Computed values

gadolinium-doped ZrO₂ in the polar Pca2_1 phase, Gd on 6.25% of cation sites with compensating V_O on 1.56% of O sites, (111) film at +1% biaxial strain, one quasi-random Zr30Gd2O63 cell, uniform polarization reversal with oxygen crossing the cation planes, through Pbcm by r2SCAN+rVV10 (remark: not checked against measurements) => polarization reversal barrier 151.6 meV per formula unit, ΔE between final and initial polarization states, E_final − E_initial, with dopants kept on their original sites 8.6 meV per formula unit, Ps = ΔP/2 along the c axis 68.9 μC/cm2, out-of-plane spontaneous polarisation 39.6 μC/cm2
Al substituting for Si at the (110) twin boundary in MnP-type NiSi, one solute atom per 0.68 nm² by RPBE (remark: not checked against measurements; the fracture surfaces are metastable) => solute-induced change in the work of separation per solute atom in the Rice-Wang model, lowest-energy site on either fracture surface (negative = embrittling) 0.33 eV
NbRhSi (space group Pnma), r2SCAN structure, axes b < a < c by r2SCAN with spin–orbit coupling => ballistic-limit conductance per cross-sectional area, current crossing the (001) plane 0.133 ×10¹⁵ S/m², ballistic-limit conductance per cross-sectional area, current crossing the (100) plane 0.139 ×10¹⁵ S/m², ballistic-limit conductance per cross-sectional area, current crossing the (010) plane 0.163 ×10¹⁵ S/m², ballistic-limit conductance per cross-sectional area, current crossing the (110) plane 0.154 ×10¹⁵ S/m², ballistic-limit conductance per cross-sectional area, current crossing the (101) plane 0.135 ×10¹⁵ S/m², ballistic-limit conductance per cross-sectional area, current crossing the (011) plane 0.160 ×10¹⁵ S/m²
amorphous HfO₂ with 6.7 OH/nm², reaction ZrCl4 → ZrCl3* + Cl*, 1.19 nm² cell by ωB97M-V//r2SCAN+rVV10 (remark: r2SCAN+rVV10 missed its lab check on barriers; one patch of a glass that a learned potential made) => ΔE‡ relative to the separated reactants -1.93 eV
the reaction Al(CH3)* + H* → Al* + CH4* on Rh(211) by rev-vdW-DF2 (remark: this method puts whole depositions too far uphill) => energy of reaction with all species adsorbed separately 0.18 eV
the aqueous oxidation of the Si-Si bond of Si(SiH3)2(OH)-SiH3 (a cluster model of silicon) by H2O2, 2 further explicit waters, etchant at 1 mol/L, multistep oxidation by B3LYP-D4/C-PCM (remark: this method missed its lab check) => ΔG(lower → upper point) at T = 25 °C using the barrier-determining pair from ωB97M-V 102.4 kJ mol⁻¹
V_N near the interfaces of Si₃N₄ on polar-terminated Al₀.₂₅Ga₀.₇₅N, 3.4 Å into the amorphous Si3N4 from interface 1, the metal face, (0001), of Al0.25Ga0.75N against Si3N4, at a site bonded to 3 Si by TASK (remark: one site in one model; shallow levels aren't counted; includes a wider rearrangement of the stack) => equilibrium trap charge state with the Fermi level at Ev of Al₀.₂₅Ga₀.₇₅N 1 e, stable charge state for the Fermi level at the Al₀.₂₅Ga₀.₇₅N conduction band minimum -1 e
bare Cu(111), tricarbonyl(trimethylenemethane)ruthenium adsorbed on a full inhibitor layer of 1-hexyne (bound by BuCCH → C6H9* + ½ H2; 6.1 per nm²), less one molecule per cell,, 1.48 nm² cell, gas at 10 Pa by transition-state theory on optB88-vdW//r2SCAN+rVV10 (remark: not checked against measurements; with estimated vibrations) => log10 of the equilibrium fractional coverage of the molecular (non-dissociated) precursor state at 250 °C, ignoring its reactions -8.2
H₂S adsorbed on a-Si₂N₂O (1.7 NH₂ nm⁻², 3.4 OH nm⁻², 3.4 NH nm⁻²), coverage 0.85 per nm², intact by ωB97M-V//r2SCAN+rVV10 (remark: not checked against measurements; one small patch, and a learned potential made the glass; the surface is metastable, as it has a lower form) => adsorption energy (negative if bound) -0.38 eV
Σ83 (735)[11-2] symmetric tilt grain boundary in diamond-cubic Si by DFT-r2SCAN => minimum Si-Si separation 2.28 angstrom
bare Co(0001), ordered monolayer of the phosphonic acid C12H27O3P (R-PO(OH)2 → RPO3* + H2, R = dodecyl), 3.17 molecules per nm², 1 per cell by r2SCAN+rVV10 on rev-vdW-DF2 geometries (remark: this kind of calculation missed its lab check; such changes were mostly too negative) => work function difference (coated minus uncoated) -1.09 eV
α-PbO2-type TiO2 with 1 Y for Ti and 1 Ta for Ti in 8 formula units, lowest arrangement found, stress-free by HSE06 on r2SCAN+rVV10 geometries (remark: the same calculation in r2SCAN+rVV10 missed its lab check; the α-PbO2-type cell is partly reconstructed; these methods wrongly put other TiO2 phases below rutile; the α-PbO2-type cell's phonons weren't tested) => relative phase energy E − E(rutile) -43.5 meV per formula unit
gas-phase dissociative ionization e⁻ + AlH(OMe) → AlH + OCH3⁺ (rearranged) + 2 e⁻ by PBE0-D3(BJ)//ωB97X-D3(BJ) (remark: not checked against measurements) => Eth (thermochemical, 0 K) 10.74 eV
InGaZnO4 (space group P2/m), Ag on Ga's site, with its cations ordered, in its lowest form at each charge by DFT-HSE06 (remark: not checked against measurements) => (-/0) charge transition level above the VBM 1.54 eV, dε(0/-1)/dP, referenced to the VBM 14 meV/GPa, d[EC − ε(0/-1)]/dP 9 meV/GPa
one Ar atom on free-standing monolayer h-BN with a divacancy by rev-vdW-DF2 on r2SCAN+rVV10 geometries (remark: r2SCAN+rVV10 missed its lab check on the few such cases measured) => energy of the physisorbed state relative to the separated adsorbate and surface -0.093 eV
interstitial H near the interface of HfO2 on In-terminated InP(001), 0.1 Å into the amorphous HfO2 from interface 2, the lower cation-terminated (001) face of InP against HfO2, bonded to 1 O at charge +1, bonded to 1 O at charge -1, Fermi level at the VBM of InP, against H2 molecules by HISS (remark: one site in one model; the H stays a proton, with its electrons on the stack's own atoms; not checked against measurements) => E_f (q = 0) 0.39 eV
amorphous multicomponent oxide with In, Ga and Zn cations in a mole ratio of 2:3:1, Ga atom (bonded to 4 O at 1.80 to 1.89 Å) (the higher in coupling of 2 such), defect-free, quenched sample 1 by HSE06 on r2SCAN geometries (remark: such values missed their lab check; a learned potential made the glass; the sign means little, as η is near 1) => ⁷¹Ga NMR quadrupolar coupling parameter C_Q 16.9 MHz
bond-switching model of amorphous SiO₂ at normal density, one CH4 molecule, at one cell's bottleneck, in a ring of 10 Si and 10 O atoms, centred 2.54 Å from the nearest atom of the undisturbed glass, closest contact H to O 2.16 Å by rev-vdW-DF2 on r2SCAN+rVV10 geometries (remark: not checked against measurements; the glass is a bond-switching model) => permeation barrier (highest point on the lowest-barrier path through the glass, relative to the free gas) 0.62 eV, percolation barrier for diffusion through the glass, measured from the deepest site 0.88 eV
bilayer of a-HfO₂ on top of a-SiO₂, Hf atom (bonded to 6 O at 2.01 to 2.46 Å; 6.0 Å into the amorphous HfO2 from the interface) in a stack by HSE06 ΔSCF (remark: atoms' shifts narrowly missed their lab check; one small model of the interface; the frozen core made Hf's shifts 21% too large in test molecules) => Hf 4f XPS peak shift towards higher binding energy from the average position inside the amorphous HfO₂ 0.21 eV
the reaction CHNH2* → NH2* + CH* on Ru(10-15) by harmonic transition-state theory on rev-vdW-DF2 (remark: this method missed its lab check on barriers) => log10(k1/s⁻¹), forward step, T = 200 °C 4.2, log10(k1/s⁻¹), forward step, T = 300 °C 5.9, log10(k1/s⁻¹), forward step, T = 400 °C 7.1, log10(k_rev/s⁻¹) at 300 °C, per site at unit coverages -5.7
AlCu₄ (space group P2₁3), r2SCAN structure by DFT-HSE06 => ρ₀λ product (constant mean free path approximation) 17.8 ×10⁻¹⁶ Ω m²
amorphous In-Ga-Zn oxide (In:Ga:Zn = 2:2:1), In atom (bonded to 6 O at 2.07 to 2.53 Å), defect-free, quenched sample 5 by r2SCAN with semicore states (remark: such values missed their lab check, which had only other elements; a learned potential made the glass) => quadrupole coupling constant C_Q of ¹¹⁵In -120 MHz
CPV₃ (space group Cmcm), r2SCAN structure, axes a < c < b by DFT-PBEsol => ⟨vF⟩ 3.01 ×10⁵ m/s
reaction BCl₃(AsH₃)(g) + e⁻ → BCl₂(AsH₃)⁺(g) + Cl⁻(g) + e⁻ by CCSD(T)//ωB97X-D3(BJ) (remark: not checked against measurements) => Eth (thermochemical, 0 K) 7.03 eV
gaseous IrClBr, name: bromochloroiridium by ωB97M-V//ωB97X-D3(BJ) (remark: not checked against measurements; a ground state's spin is unsure) => ionization energy (adiabatic) 9.91 eV
amorphous Si₃N₄ functionalized with NH₂ (4.3/nm²) and NH (4.3/nm²), etch step (*N)2Si(OH)2 + H2O(g) → (*N)Si(OH)3 + *NH (H2O breaking the Si-N back bond; once the site has reacted with 1 H2O), at the Si that starts bonded to O at 1.63, O at 1.66, N at 1.75 and N at 1.79 Å, whose 1.75 Å bond breaks, 1.16 nm² cell by r2SCAN+rVV10 (remark: one patch of a glass that a learned potential made; one site of one small amorphous model; the surface is metastable, as it has a lower form) => Si-O distance at the transition state (a bond that the reaction forms) 1.93 Å, N-H distance at the transition state (a bond that the reaction forms) 1.32 Å, oxygen–hydrogen separation in the transition state for the bond that breaks 1.18 angstrom, silicon–nitrogen separation in the transition state for the bond that breaks 2.03 angstrom, lower bound on the wavenumber of the unstable (imaginary) mode at the TS 963 1/cm
activated complex through which SiH₂Cl₂ oxidatively adds to Rh(CH₂CHCH₂)(CO)₂ in the gas phase to yield RhH(CH₂CHCH₂)(SiHCl₂)(CO)₂, singlet path by ωB97X-D3(BJ) => magnitude of the imaginary vibrational frequency 45 1/cm, Hirshfeld fragment charge (first reactant) 0.20 e
NTi (space group Fm3̄m), triangular-microfaceted close-packed step (B step) between N-terminated (111) terraces, unreconstructed, one layer high, from the vicinal (331) surface with terraces 6.0 Å wide, lowest-energy edge termination in PBEsol at midway chemical potentials, whose least coordinated atom is N with 3 neighbours, with 0.67 fewer N atoms per period than the crystal and its terraces would have by LDA on rescaled PBEsol geometries (remark: the same calculation in r2SCAN+rVV10 missed its lab check; the unreconstructed terrace may be unstable against steps) => step energy per repeat unit at the midpoint of the pure-element chemical potential limits -478 meV, formation energy per unit length of step edge (chemical potentials centered between the pure-element bounds) -161.6 meV/Å, E_step per period (Ti-rich, μ_Ti = μ of pure Ti) -1930 meV, E_step per period (N-rich, μ_N = μ of pure N) 974 meV
F atom loss from gaseous ZrF₃Cl to form ZrF₂Cl by r2SCAN-D4//ωB97X-D3(BJ) (remark: not checked against measurements) => dissociation energy at 0 K 6.65 eV
CH₂CH on (110)-oriented tetragonal MoSi₂ with a mixed Mo/Si terminating layer by optB88-vdW//rev-vdW-DF2 (remark: the same calculation in rev-vdW-DF2 missed its lab check) => formation energy referenced to gas-phase CH₄ and H₂ 1.56 eV
gas-phase dissociation AuMe(NH3) → Au(NH3) + CH3 by CCSD(T)//ωB97X-D3(BJ) (remark: not checked against measurements) => dissociation energy at 0 K 3.38 eV
wurtzite AlN with Dy on 33.3% of the cation sites, stress-free, one quasi-random Al32Dy16N48 cell by DFT-PBEsol => piezoelectrically stiffened longitudinal sound velocity along the c axis 6.63 km s⁻¹